Simulation summary

| Crystal | Symmetry | Functional | Result |
|---|---|---|---|
| MnBiLiF6 | P-31c | r²SCAN+U | asymptotic Curie temperature -1.2 K |
| NiNb2Si2 | C2/m | DFT (r2SCAN) | imaginary part of the interband dielectric function at 3 eV 16; imaginary part of the interband dielectric function at 5 eV 11 |
| AlLa2Si | Pmc2_1 | DFT (r2SCAN) | La 5d electron count per atom (filled states) 2.1; normalized first moment of the occupied La 5d projected density of states about EF -1.51 eV; La 4f electron count per atom (filled states) 0.1; normalized first moment of the occupied La 4f projected density of states about EF -1.23 eV; Al 3p electron count per atom (filled states) 2.1; normalized first moment of the occupied Al 3p projected density of states about EF -1.90 eV |
| Mo4V5Nb | P4/mmm | DFT (r2SCAN) | mean atoms-in-molecules (AIM) basin volume for Nb 17.6 Å^3; mean atoms-in-molecules (AIM) basin volume for V 11.2 Å^3; mean atoms-in-molecules (AIM) basin volume for Mo 18.0 Å^3 |